DFT results

| Crystal | Space group | Case | Method | Result |
|---|---|---|---|---|
| W | Im-3m, cubic | ordered alloy with As substituting for 1 of 16 W atoms, neutral W15As supercell, space group Pm-3m | r2SCAN | mean a-axis lattice parameter in terms of the host cell 3.160 Å |
| InP | F-43m | ordered alloy with Be on 1 of 8 In sites, neutral In7BeP8 cell of symmetry F-43m | r2SCAN | mean a-axis lattice parameter in terms of the host cell 5.789 Å |
| N1 Ti1 | Fm-3m, cubic | ordered alloy with P substituting for 1 of 8 N atoms, neutral Ti8N7P cell of symmetry Fm-3m | r2SCAN | mean a-axis lattice parameter in terms of the host cell 4.341 Å |
| Ru | P6_3/mmc, hexagonal | ordered alloy with In substituting for 1 of 16 Ru atoms, neutral Ru15In supercell, space group P-6m2 | RPBE | mean a-axis lattice parameter in terms of the host cell 2.757 Å; mean cell parameter c, normalised to the host cell 4.368 Å |